Computed values

cubic elemental rhodium in Fm-3m, #225, substrate-free layer, 2.2 nm thick, parallel to the (111) plane, 10-layer slab
functional: PBEsol on rescaled r2SCAN geometries
remark: not checked against measurements
energy per atom relative to the bulk crystal at 0 K: 0.186 eV per atom
energy relative to bulk, normalised to the nominal surface area (T = 0 K): 2.41 J m⁻²

hexagonal cobalt metal in P63/mmc, #194, substrate-free layer, 0.4 nm thick, parallel to the (0001) plane, 2-layer slab
functional: PBEsol
remark: not checked against measurements
energy per atom relative to the bulk crystal at 0 K: 0.801 eV per atom
energy relative to bulk, normalised to the nominal surface area (T = 0 K): 2.46 J m⁻²